transition-state theory on rev-vdW-DF2//r²SCAN+rVV10 gives the reaction APTES → Si(OEt)2(C3H8N)* + OEt* (APTES = (3-aminopropyl)triethoxysilane) on bare Ru(0001) slab (supercell area 1.01 nm², p$_{gas}$ = 10 Pa) (remark: this method missed its lab check on sticking probabilities; crowded by its periodic images) a log10 of the rate constant of the reaction from the adsorbed state in s⁻¹ (250 °C) of 10.5.

GGA-PBEsol gives diffusion of the Al self-interstitial along the Σ5 (210)[001] symmetric tilt grain boundary in CsCl-type NiAl (remark: not checked against measurements; a path might leave an antisite behind; may depend on the cell's width) a migration barrier (along [1-20]) of 1.74 eV.

ωB97M-V/C-PCM//B3LYP-D4 gives acid hydrolysis of the Si–O bond in the SiO$_2$ cluster model Si(OH)$_2$F-OSi(OH)$_3$ by aqueous H$_3$O⁺ (3 additional explicit water molecules, 1 M etchant, associative mechanism) (remark: this method missed its lab check; the change with temperature is unreliable; probably too high, as the hydronium must stay beside the bond) a log10 of the Eyring rate per bond in s⁻¹ (80 °C, 1 mol/L of etchant) of -1.8 and a log10 of the Eyring rate per bond in s⁻¹ (160 °C, 1 mol/L of etchant) of -1.4.

r²SCAN+rVV10 predicts that NMe3 adsorbed on bare monoclinic WO3(001) (coverage 0.92 per nm², intact) has a shortest bond from adsorbate N to surface W of 2.54 Å, a largest change in C-N bond length on adsorption of 0.032 Å and a largest change in C-H bond length on adsorption of -0.011 Å.

LC-ωPBE-D3(BJ)/SMD//B3LYP-D4 predicts that the aqueous cleavage of the Si-O bond of Si(C3H7)(OH)2-OSiH3 (a cluster model of a low-k film or a silane's monolayer) by F⁻ (3 further explicit waters, etchant at 1 mol/L, associative path) (remark: this method missed its lab check) has a Gibbs energy barrier at 25 °C (largest rise from the reactants or any minimum reached first) of 77.0 kJ/mol and a log10 of the Eyring rate per bond in s⁻¹ (25 °C, 1 mol/L of etchant) of -0.7.

HISS predicts that a silicon vacancy near the interface between SiO$_2$ and Si(001) in model 3 (3.3 Å past interface 2 into silicon, position bonded to 4 Si, electron chemical potential at the Si VBM, atomic chemical potential from Si) (remark: one site in one model; a nearby site is lower; a lower state of another sort isn't counted; includes a wider rearrangement of the stack; not checked against measurements) has a formation energy (charge -1) of 5.29 eV.

ωB97X-D3(BJ) predicts that the gas-phase abstraction Ru(chd)(CO)3 + Cl → Ru(cyclo[CH2CHCHCHCHCH])(CO)3 + HCl (chd: 1,3-cyclohexadiene) has a Hirshfeld charge on the Ru in the first product of 0.27 e, a Cl-H distance (new bond in the second product) of 1.28 Å, a Cl-H Mayer bond order (new bond in the second product) of 0.99 and a Hirshfeld charge on the Cl in the second product of -0.13 e.

harmonic transition-state theory on r²SCAN+rVV10//rev-vdW-DF2 gives the reaction Ni(cyclo[CCHCHCHCH])(NO)* → Ni(NO)* + cyclo[CCHCHCHCH]* on Ni(111) (remark: the same calculation in rev-vdW-DF2 missed its lab check on barriers; a ligand is bound by another atom than usual; close to its periodic image, so may depend on the cell's size) a log10 of the forward rate constant in s⁻¹ (200 °C) of 0.6, a log10 of the forward rate constant in s⁻¹ (300 °C) of 2.7, a log10 of the forward rate constant in s⁻¹ (400 °C) of 4.2 and a log10 of the backward rate constant in s⁻¹ (300 °C, per site at unit coverages) of 11.8.

GGA-PBEsol gives anatase TiO$_2$ co-doped with 2 Y on Ti and 2 F on O sites per 8 formula units (lowest-energy configuration found, relaxed to zero stress, space group P-1) (remark: not checked against measurements; the anatase cell is partly reconstructed) a lowest zone-center optical phonon (24-atom cell, no LO-TO splitting) of 52 cm-1 and a highest zone-center optical phonon (24-atom cell, no LO-TO splitting) of 829 cm-1.

HSE predicts that the oxygen vacancy complexed with nitrogen in the vicinity of the interface of amorphous Al$_2$O$_3$ with bixbyite-type In$_2$O$_3$(001) (in bixbyite In$_2$O$_3$, 4.7 Å from interface 1) (remark: one site in one model; not checked against measurements) has a binding energy (positive if bound) relative to a free N atom (charge +2 before and after) of 1.71 eV, a binding energy (positive if bound) relative to a free N atom (charge +1 before and after) of 2.59 eV, a binding energy (positive if bound) relative to a free N atom (charge 0 before and after) of 3.83 eV, a binding energy (positive if bound) relative to a free N atom (Fermi level at the VBM of bixbyite In2O3) of 3.07 eV, a binding energy (positive if bound) relative to a free N atom (Fermi level at mid-gap of bixbyite In2O3) of 1.77 eV and a binding energy (positive if bound) relative to a free N atom (Fermi level at the CBM of bixbyite In2O3) of 4.44 eV.

LDA on PBEsol geometries gives C randomly substituted for Si in CoSi (space group P2$_1$3) (3.1 defects per 100 lattice sites, i.e. 6% of the Si sublattice) a density of states at the Fermi level of 0.22 states/(eV atom).

r²SCAN predicts that diffusion of the interstitial H along the (211) twin boundary in C11b WSi2 (remark: not checked against measurements) has a segregation energy from the same defect in bulk WSi2 (negative if bound) of -0.81 eV.